In₂Al₄N₅Sb in P3m1, #156 was studied in DFT-PBEsol, where its density of states within about 0.4 eV of the Fermi level equals 0.135 states/eV per atom. CoPd₅Ni₆ in Pmm2, #25 was studied in vdW-DF2, where its density of states within about 0.4 eV of the Fermi level equals 1.584 states/eV per atom, its spin polarisation near the Fermi level equals -54.50 % and its largest spin moment on one atom equals 1.781 μB. Within DFT-r2SCAN, Ti₇Ga₂O₆ in C2/m, #12 is found to have a density of states within about 0.4 eV of the Fermi level of 0.393 states/eV per atom. Within DFT-PBEsol, La₁₂PdAuIn₄ in P6̄2m, #189 is found to have a density of states within about 0.4 eV of the Fermi level of 1.197 states/eV per atom. Within DFT-r2SCAN, ordered Zr₂.₅Ti₁.₅CoAg₃ in I4mm, #107 is found to have a density of states within about 0.4 eV of the Fermi level of 0.897 states/eV per atom, a spin polarisation near the Fermi level of 19.41 % and a largest spin moment on one atom of 1.428 μB. Within DFT-PBEsol, Ga5AlN3As3 in P3m1 is found to have a density of states within about 0.4 eV of the Fermi level of 0.098 states/eV per atom. FePt₃ in P4/mmm, #123 was studied in LDA (VWN), where its density of states within about 0.4 eV of the Fermi level equals 0.994 states/eV per atom and its largest spin moment on one atom equals 3.181 μB. In the lab, FePt3 (Cu3Au type, Pm-3m) shows an ordered moment of 3.3 μB (for Fe, atomically ordered, neutron diffraction). Within vdW-DF-cx, CrAs2 in Pnnm (spins up-up-down-down) is found to have a density of states within about 0.4 eV of the Fermi level of 0.510 states/eV per atom, a largest spin moment on one atom of 1.894 μB and an energy relative to the parallel start of 40.71 meV per Cr atom. Al5Te6 in C2/m was studied in DFT-HSE06, where its density of states within about 0.4 eV of the Fermi level equals 0.244 states/eV per atom. TiCoSi in Pnma, #62 (under uniaxial strain of +2% in the [100] direction, other dimensions fixed) was studied in DFT-PBEsol, where its density of states within about 0.4 eV of the Fermi level equals 0.769 states/eV per atom, its energy relative to the unstrained cell equals 4.265 meV/atom and its uniaxial stress, positive in tension equals 5.761 GPa. Within DFT-PBEsol, SnGe10C3 in Imm2 is found to have a density of states within about 0.4 eV of the Fermi level of 0.216 states/eV per atom. Ba2Nb5O9 in P4/mmm (+2.25% biaxial strain in the (100) plane) was studied in DFT-r2SCAN, where its density of states within about 0.4 eV of the Fermi level equals 0.183 states/eV per atom, its energy relative to the unstrained cell equals 16.30 meV/atom and its mean in-plane stress, positive in tension equals 8.240 GPa.